r²SCAN molecular dynamics run on BN (F-43m), knocked-on nitrogen atom, primary knock-on atom with 4 bonds to boron, 0 K simulation cell of 184 atoms, launched roughly 3° off [111] and 68° from head-on toward a bonded neighbor, launch line passing 0.2 Å from the boron atom 4.7 Å ahead (remark: not checked against measurements) finished: threshold displacement energy (for any lasting damage) = 31.1 eV, threshold displacement energy (for a Frenkel pair, not necessarily of the struck atom) = 31.1 eV
r²SCAN molecular dynamics run on gallium antimonide GaSb (F-43m), knocked-on gallium atom, primary knock-on atom with 4 bonds to Sb, initial velocity along [0.27 -0.77 1], 48° from head-on with a bonded neighbor, aimed 1.1 Å wide of the Ga atom 4.2 Å ahead, 144-atom system at 0 K (remark: not checked against measurements) finished: threshold displacement energy (for any lasting damage) = 7.24 eV, threshold displacement energy (for a Frenkel pair, not necessarily of the struck atom) = 7.24 eV
r²SCAN molecular dynamics run on indium gallium zinc oxide InGaZnO₄, knocked-on oxygen atom, layered, Ga/Zn-ordered, axes b < a < c, PKA bonded to 1 Ga and 3 In, 182-atom supercell, 0 K, recoil along [-1 0.49 -0.37], 60° from the closest bond direction, impact parameter 0.8 Å to the Zn atom 3.7 Å ahead (remark: this method missed its lab check in oxides; may be off, as a trajectory didn't conserve energy well; may depend on the k-points and the cell's size) finished: threshold displacement energy (for any lasting damage) = 19.7 eV, threshold displacement energy (for a Frenkel pair, not necessarily of the struck atom) = 19.7 eV
r²SCAN molecular dynamics run on gallium phosphide GaP (F-43m), knocked-on phosphorus atom, primary knock-on atom with 4 bonds to gallium, 0 K simulation cell of 144 atoms, launched roughly 3° off [100] and 52° from head-on toward a bonded neighbor, launch line passing 1.8 Å from the gallium atom 4.2 Å ahead (remark: not checked against measurements) finished: threshold displacement energy (for any lasting damage) = 12.5 eV, threshold displacement energy (for a Frenkel pair, not necessarily of the struck atom) = 12.5 eV
r²SCAN molecular dynamics run on Sb₂Te₃, knocked-on tellurium atom, tetradymite-type (R-3m), 3-fold Sb coordination of the PKA, 140 atoms, 0 K, r2SCAN+rVV10 lattice constants, PKA launched ~3° from the bond vector to one neighbour, 3° from the nearest PKA→neighbour bond vector, polar angle 53° from c, passing 0.2 Å from the Sb atom 3.0 Å along its path (remark: not checked against measurements; may depend on the cell's size, as an interstitial ended nearer an image of its vacancy; a replacement chain ran right across the periodic cell, so a large crystal's damage may differ) finished: threshold displacement energy (for any lasting damage) = 34.2 eV, threshold displacement energy (for a Frenkel pair, not necessarily of the struck atom) = 34.2 eV
r²SCAN molecular dynamics run on Si₃N₄, knocked-on silicon atom, structure: β-Si₃N₄, coordination: 4 N, cell: 182 atoms, temperature: 0 K, knock-on direction: approx. 3° off [0001], angle from direction to a bonded neighbor: 31°, impact parameter: 0.1 Å to Si 2.9 Å ahead (remark: not checked against measurements) finished: threshold displacement energy (for any lasting damage) = 102 eV
r²SCAN molecular dynamics run on tungsten sulfide WS₂, knocked-on tungsten atom, 2H phase, CN = 6 (S), 150-atom supercell, T = 0 K, r2SCAN+rVV10 lattice parameters, v₀ ∥ [-1 0.52 0.48 0.11], 36° from a bond axis, miss distance 0.9 Å to the W atom 3.0 Å ahead (remark: not checked against measurements) finished: threshold displacement energy (for any lasting damage) = 34.2 eV, threshold displacement energy (for a Frenkel pair, not necessarily of the struck atom) = 34.2 eV